Computed values

ωB97X-D3(BJ) predicts that gaseous GeF4(PH3)⁻ (doublet, in loosely held pieces, anion of: tetrafluoro(phosphine)germanium) has a net Hirshfeld charge on the Ge atom of 0.35 e, a lowest Hirshfeld (stockholder) charge at any one fluorine centre of -0.35 e, a max. Hirshfeld charge on one F atom of -0.30 e, a Hirshfeld N_α − N_β for the Ge atom of 0.62, a lowest spin population on an individual fluorine atom from Hirshfeld analysis of 0.04 and a max. Hirshfeld spin on any one F atom of 0.15.
ωB97X-D3(BJ) gives gaseous GeH3(iBu)⁺ (doublet, cation of: isobutylgermane) a net Hirshfeld charge on the Ge atom of 0.49 e, a net Hirshfeld charge on each monatomic H ligand of the central Ge of 0.00 e, a Hirshfeld charge on the isobutyl ligand of 0.50 e, a Hirshfeld N_α − N_β for the Ge atom of 0.26, a Hirshfeld spin population on each terminal H atom bonded to the central Ge of 0.02 and a Hirshfeld spin population on the isobutyl ligand of 0.68.
ωB97X-D3(BJ) gives gaseous GeFI2 (name: fluorodiiodogermyl radical) a net Hirshfeld charge on the Ge atom of 0.33 e, a net Hirshfeld charge on the F atom of -0.23 e, a per-atom I Hirshfeld charge of -0.05 e, a Hirshfeld N_α − N_β for the Ge atom of 0.52, a Hirshfeld N_α − N_β for the F atom of 0.06 and a Hirshfeld atomic spin population of each I of 0.21.
ωB97X-D3(BJ) gives gaseous Ge(OH)(dmap)⁻ (doublet, rearranged, anion of: (1-dimethylamino-2-propoxo)(hydroxo)germanium) (remark: the ion is at best metastable) a net Hirshfeld charge on the Ge atom of -0.21 e and a Hirshfeld N_α − N_β for the Ge atom of 0.82.
ωB97X-D3(BJ) predicts that gaseous GeCl3(OPh) (name: trichloro(phenoxy)germane) has a net Hirshfeld charge on the Ge atom of 0.49 e, a lowest Hirshfeld (stockholder) charge at any one chlorine centre of -0.11 e, a max. Hirshfeld charge on one Cl atom of -0.10 e and a Hirshfeld charge on the phenoxo ligand of -0.16 e.
ωB97X-D3(BJ) predicts that gaseous GeMe3(OAc)⁻ (doublet, in loosely held pieces, anion of: (acetato)trimethylgermane) (remark: the ion is at best metastable) has a net Hirshfeld charge on the Ge atom of 0.23 e and a Hirshfeld N_α − N_β for the Ge atom of 0.71.
ωB97X-D3(BJ) predicts that gaseous GeH3Br⁺ (doublet, cation of: bromogermane) has a net Hirshfeld charge on the Ge atom of 0.50 e, a per-atom H Hirshfeld charge of 0.02 e, a net Hirshfeld charge on the Br atom of 0.45 e, a Hirshfeld N_α − N_β for the Ge atom of 0.02, a Hirshfeld atomic spin population of each H of 0.03 and a Hirshfeld N_α − N_β for the Br atom of 0.94.
ωB97X-D3(BJ) predicts that gaseous GeMe(CF3) (name: methyl(trifluoromethyl)germanium) has a net Hirshfeld charge on the Ge atom of 0.32 e, a methyl ligand Hirshfeld charge q(Me) of -0.10 e and a sum of Hirshfeld atomic charges over the CF3 group of -0.22 e.
ωB97X-D3(BJ) predicts that gaseous GeCl3(OEt)⁻ (doublet, anion of: trichloro(ethoxy)germane) has a net Hirshfeld charge on the Ge atom of 0.29 e, a lowest Hirshfeld (stockholder) charge at any one chlorine centre of -0.36 e, a max. Hirshfeld charge on one Cl atom of -0.28 e, a q_Hirshfeld(OEt) of -0.31 e, a Hirshfeld N_α − N_β for the Ge atom of 0.43 and a lowest spin population on an individual chlorine atom from Hirshfeld analysis of 0.09.
ωB97X-D3(BJ) gives gaseous GeCl2Br⁺ (singlet, cation of: bromodichlorogermyl radical) a net Hirshfeld charge on the Ge atom of 0.63 e, a per-atom Cl Hirshfeld charge of 0.09 e and a net Hirshfeld charge on the Br atom of 0.18 e.
ωB97X-D3(BJ) predicts that gaseous GeMe(OH)3 (name: trihydroxy(methyl)germane) has a net Hirshfeld charge on the Ge atom of 0.58 e, a methyl ligand Hirshfeld charge q(Me) of -0.03 e and a partial charge per OH ligand by Hirshfeld partitioning of -0.19 e.
ωB97X-D3(BJ) gives gaseous GeFI⁻ (doublet, anion of: fluoroiodogermylene) a net Hirshfeld charge on the Ge atom of -0.20 e, a net Hirshfeld charge on the F atom of -0.35 e, a net Hirshfeld charge on the I atom of -0.45 e, a Hirshfeld N_α − N_β for the Ge atom of 0.86, a Hirshfeld N_α − N_β for the F atom of 0.06 and a Hirshfeld N_α − N_β for the I atom of 0.08.
ωB97X-D3(BJ) predicts that gaseous GeH2(OH2)⁻ (doublet, in loosely held pieces, anion of: aquadihydridogermanium) has a net Hirshfeld charge on the Ge atom of -0.54 e and a Hirshfeld N_α − N_β for the Ge atom of 0.93.
ωB97X-D3(BJ) gives gaseous GeH3(NHMe) (name: (methylamino)germane) a net Hirshfeld charge on the Ge atom of 0.33 e, a Hirshfeld charge of the least positive terminal H on the central Ge of -0.07 e, a highest net Hirshfeld charge among H atoms bonded only to the central Ge of -0.06 e and a Hirshfeld charge on the methylamido ligand of -0.14 e.
ωB97X-D3(BJ) gives gaseous GeMe2(NH2)⁻ (singlet, anion of: amidodimethylgermanium) a net Hirshfeld charge on the Ge atom of -0.11 e, a least positive Hirshfeld (stockholder) charge on one coordinated methyl group of -0.30 e, a highest Hirshfeld charge on any one methyl ligand of -0.28 e and a Hirshfeld charge on the NH2 ligand of -0.30 e.
ωB97X-D3(BJ) predicts that gaseous GeFCl3⁺ (doublet, cation of: trichlorofluorogermane) has a net Hirshfeld charge on the Ge atom of 0.63 e, a net Hirshfeld charge on the F atom of -0.14 e, a lowest Hirshfeld (stockholder) charge at any one chlorine centre of 0.08 e, a max. Hirshfeld charge on one Cl atom of 0.22 e, a Hirshfeld N_α − N_β for the Ge atom of 0.01 and a Hirshfeld N_α − N_β for the F atom of 0.00.
ωB97X-D3(BJ) predicts that gaseous GeBr2I (name: dibromoiodogermyl radical) has a net Hirshfeld charge on the Ge atom of 0.27 e, a per-atom Br Hirshfeld charge of -0.11 e, a net Hirshfeld charge on the I atom of -0.05 e, a Hirshfeld N_α − N_β for the Ge atom of 0.51, a Hirshfeld atomic spin population of each Br of 0.14 and a Hirshfeld N_α − N_β for the I atom of 0.20.
ωB97X-D3(BJ) gives gaseous GeMeF2⁺ (singlet, cation of: difluoro(methyl)germanium) a net Hirshfeld charge on the Ge atom of 0.97 e, a methyl ligand Hirshfeld charge q(Me) of 0.27 e and a per-atom F Hirshfeld charge of -0.12 e.
ωB97X-D3(BJ) gives gaseous GeH2I2 (name: diiodogermane) a net Hirshfeld charge on the Ge atom of 0.26 e, a per-atom H Hirshfeld charge of -0.04 e and a per-atom I Hirshfeld charge of -0.09 e.
ωB97X-D3(BJ) gives gaseous GeMe2Br (name: bromodimethylgermanium) a net Hirshfeld charge on the Ge atom of 0.30 e, a charge per CH3 ligand (Hirshfeld) of -0.06 e, a net Hirshfeld charge on the Br atom of -0.18 e, a Hirshfeld N_α − N_β for the Ge atom of 0.68, a Hirshfeld spin population of each methyl group bound to the central atom of 0.11 and a Hirshfeld N_α − N_β for the Br atom of 0.11.
ωB97X-D3(BJ) gives gaseous Ge(OH)3 (name: trihydroxogermanium) a net Hirshfeld charge on the Ge atom of 0.48 e, a partial charge per OH ligand by Hirshfeld partitioning of -0.16 e, a Hirshfeld N_α − N_β for the Ge atom of 0.62 and a Hirshfeld N_α − N_β for each hydroxo ligand of 0.12.
ωB97X-D3(BJ) predicts that gaseous GeCl2(NEt2)⁺ (singlet, cation of: dichloro(diethylamido)germanium) (remark: the ion is at best metastable) has a net Hirshfeld charge on the Ge atom of 0.64 e, a per-atom Cl Hirshfeld charge of 0.04 e and a diethylamido (NEt2) Hirshfeld group charge of 0.27 e.
ωB97X-D3(BJ) predicts that gaseous GeCl3(dmp) (name: trichloro(3-dimethylaminopropyl)germane) has a net Hirshfeld charge on the Ge atom of 0.41 e, a lowest Hirshfeld (stockholder) charge at any one chlorine centre of -0.20 e, a max. Hirshfeld charge on one Cl atom of -0.14 e and a Hirshfeld charge on the 3-dimethylaminopropyl ligand of 0.06 e.
ωB97X-D3(BJ) predicts that gaseous GeH2(NMe2)⁺ (singlet, cation of: (dimethylamido)dihydridogermanium) has a net Hirshfeld charge on the Ge atom of 0.69 e, a net Hirshfeld charge on each monatomic H ligand of the central Ge of 0.03 e and a Hirshfeld charge on the NMe2 ligand of 0.25 e.